r2SCAN shifted to the HSE06 gap run on Tl2Pb2O3 in C2/c finished: refractive index at 589 nm for light polarized at 17° to a = 2.69, refractive index along the b axis at 589 nm = 2.92, refractive index at 589 nm at 11° to the c axis = 2.98
r2SCAN run on AsGaN2Ti4 in P-6m2 finished: CIELAB lightness L* = 79, a* = -2, b* value = 2, chroma C* = 3